Simulation summary

With r²SCAN, we obtain for Ba on Mg's site in rutile MgF2 (P42/mnm) a Bader charge on Ba for defect charge state q = 0 of 1.69 e.